Computed values

ordered W<sub>0.5</sub>Mo<sub>0.5</sub>O<sub>3</sub> (#31), two-dimensional structure, 3 monolayers by r²SCAN0 -> calculated smallest direct gap 4.388 eV
PbAs<sub>2</sub>O<sub>6</sub> (#162) by DFT-PBE -> calculated smallest direct gap 2.505 eV
ordered Cd<sub>0.5</sub>Zn<sub>0.5</sub>S, (11-20) thin film, approximately 8 Å thick, indexed in the ordered unit cell, with Te on the outermost S sites by DFT-PBE -> calculated smallest direct gap 2.212 eV
cobalt niobium oxide (CoNbO<sub>4</sub>) (#12) by DFT-HSE06 -> calculated smallest direct gap 3.325 eV